Computed values

formula	system	functional	remark	result
Ru(CO) adsorbed on Ru(0001)	-	r²SCAN+rVV10//rev-vdW-DF2	the same calculation in rev-vdW-DF2 missed its lab check	formation energy (reference phases: Ru(s), CH<sub>4</sub>(g), H<sub>2</sub>O(g), H<sub>2</sub>(g)) 2.43 eV
hydrogen-passivated Si(100)-2×1 surface with a single H on every dimer atom	surface Si atom (bonded to 3 Si, and to In of the adsorbate; 1.2 Å below the adsorbate-free surface's top heavy atom; one of 2 alike) beside reacted InMe3 (split into CH3In (on Si) and 2 × CH3 (on Si)), θ = 0.85 nm⁻²	r²SCAN on r²SCAN+rVV10 geometries	other products may be lower	Si Bader charge (ground state) -0.12 e; q<sub>Bader</sub>(Si) with the core hole (hole charge included) -1.36 e